Computed values

With CHGNet 0.3.0 (machine-learned potential), we obtain for BaPbLaPO6 (space group F-43m, No. 216) ((001) plane strained biaxially by +1%) a volume of 14 Å³/atom.
Calculations on Nb5CN4 (space group R-3m) (at 6 GPa) with LDA yield a density of states within about 0.2 eV of the Fermi level of 0.419 states/eV per atom.
Calculations on Cu2Sc2S3Se (space group C2, No. 5) with PBE0 yield a calculated band gap of 2.9 eV.
Calculations on Pd2NiGa (space group Pmm2, No. 25) with PBEsol yield an energy of formation of -0.3 eV/atom.